DFT results

NbO2(ClO2) (#8)
functional: r2SCAN+rVV10
magnetic moment per atom: 0.00 μB per atom

NaHoGa4 (#187)
functional: r2SCAN
remark: 4f moments left out
magnetic moment per atom: 0.00 μB per atom

SrOs2Ge2 (#139)
functional: r2SCAN
magnetic moment per atom: 0.00 μB per atom

LuScIr2 (#225)
functional: r2SCAN
magnetic moment per atom: 0.00 μB per atom

TiWSi (#107)
functional: r2SCAN
magnetic moment per atom: 0.00 μB per atom

NbW3Te6Se2 (#25)
functional: r2SCAN+rVV10
magnetic moment per atom: 0.00 μB per atom

HgPd2Te3 (#164)
functional: r2SCAN+rVV10
magnetic moment per atom: 0.00 μB per atom

Cs3ZnAlO4 (#5)
functional: r2SCAN
magnetic moment per atom: 0.00 μB per atom

Ba2Pb (P63/mmc)
functional: r2SCAN
magnetic moment per atom: 0.00 μB per atom

BaSn2O3 (#166)
functional: r2SCAN
magnetic moment per atom: 0.00 μB per atom

CaInAl (#186)
functional: r2SCAN
magnetic moment per atom: 0.00 μB per atom

CaSiH (#63)
functional: r2SCAN
magnetic moment per atom: 0.00 μB per atom

KWO3(OH)·H2O (#4)
functional: r2SCAN+rVV10
magnetic moment per atom: 0.00 μB per atom

LaNiPH2 (#194)
functional: r2SCAN
magnetic moment per atom: 0.00 μB per atom

Zr3Nb2AlSn3 (#193)
functional: r2SCAN
magnetic moment per atom: 0.00 μB per atom

NbPt3 (#139)
functional: PBE
magnetic moment per atom: 0.00 μB per atom

MgInP8 (#2)
functional: r2SCAN
magnetic moment per atom: 0.00 μB per atom

LuSBr (#59)
functional: r2SCAN+rVV10
magnetic moment per atom: 0.00 μB per atom

LuPaO4 (I41/amd)
functional: r2SCAN
magnetic moment per atom: 0.00 μB per atom

PbPo(BO3)2 (#148)
functional: r2SCAN
magnetic moment per atom: 0.00 μB per atom

Al3PS3 (#25)
functional: optB86b-vdW
magnetic moment per atom: 0.00 μB per atom

Pb2(CO3)F2 (#8)
functional: r2SCAN+rVV10
magnetic moment per atom: 0.00 μB per atom

Ca3Au2Zn4Ga5 (#71)
functional: r2SCAN
magnetic moment per atom: 0.00 μB per atom

thallium monofluoride (#59)
functional: r2SCAN
magnetic moment per atom: 0.00 μB per atom

Sn2SCl2 (#62)
functional: r2SCAN
magnetic moment per atom: 0.00 μB per atom

TiSnPo (#129)
functional: r2SCAN+rVV10
magnetic moment per atom: 0.00 μB per atom

PbLaTe (P4/nmm)
functional: PBE
magnetic moment per atom: 0.00 μB per atom

AgSn5As3P (#160)
functional: r2SCAN+rVV10
magnetic moment per atom: 0.00 μB per atom

Ni2Zn3 (#83)
functional: r2SCAN
magnetic moment per atom: 0.00 μB per atom

β-lanthanum scandium borate (#155)
functional: r2SCAN
magnetic moment per atom: 0.00 μB per atom

Ge2Sb2Te2Se3 (#164)
functional: vdW-DF-cx
magnetic moment per atom: 0.00 μB per atom

SrCaGe (#62)
functional: r2SCAN+rVV10
magnetic moment per atom: 0.00 μB per atom